Q: What does DD-r²SCANH give for Cd2ZnWO6 (P21/c)?
A: The computed largest spacing between adjacent energy levels near the Fermi level is 4.402 eV and the computed electronic gap between occupied and empty levels is 4.402 eV.

Task: estimate the HSE06 result for PtLi8O6 (R-3).
Answer: computed largest spacing between adjacent energy levels near the Fermi level 4.117 eV and computed electronic gap between occupied and empty levels 4.117 eV

Task: estimate the DD-r²SCANH result for NbRbFr2Te4 (I-42m).
Answer: computed largest spacing between adjacent energy levels near the Fermi level 2.710 eV and computed electronic gap between occupied and empty levels 2.710 eV

Task: estimate the HSE06 result for N incorporated on the C sublattice (site 3 of 3) in Si3C (R3) (substituted fraction x = 1/12) (remark: doubtful: a missing or small moment may come from starting with too little spin, or none).
Answer: computed largest spacing between adjacent energy levels near the Fermi level 0.610 eV and computed electronic gap between occupied and empty levels 0.000 eV

Q: What does r2SCAN give for a neutral Rh monovacancy in RhAgF4 (P2_1/c) (24 atoms/cell) (remark: doubtful)?
A: The computed largest spacing between adjacent energy levels near the Fermi level is 0.492 eV.

Task: estimate the r²SCAN+D3(BJ)-ATM result for Ca incorporated on the Y sublattice (site 2 of 4) in ordered YSc0.75In0.25N2 (Imm2) (substituted fraction x = 1/8).
Answer: computed largest spacing between adjacent energy levels near the Fermi level 0.853 eV and computed electronic gap between occupied and empty levels 0.000 eV

Q: What does HSE06 give for I incorporated on the Se sublattice (3-fold site) in CuScSe2 (P3m1) (substituted fraction x = 1/18)?
A: The computed largest spacing between adjacent energy levels near the Fermi level is 1.745 eV and the computed electronic gap between occupied and empty levels is 0.000 eV.

Task: estimate the HSE06 result for In2AgNaTe4 (I-4).
Answer: computed largest spacing between adjacent energy levels near the Fermi level 1.466 eV and computed electronic gap between occupied and empty levels 1.466 eV